We ran r²SCAN+rVV10 on a gain peak (mostly the O-H stretch of OH bonded to Si) in the infrared difference spectrum (after less before, reacting groups only, field normal to the surface, 20 cm-1 line width) of the step O-HfCl3* + glycol → O-HfCl2(OCH2CH2OH)* + HCl (earlier: HfCl4 binds at O-H and loses Cl as HCl) on (101) surface of α-cristobalite SiO<sub>2</sub> with 4.9 Q³ silanols/nm² (1.6 nm² cell) (remark: such values missed their lab check in r2SCAN+rVV10; the product may have lower forms) and found that its harmonic vibrational frequency is 3809 cm^-1.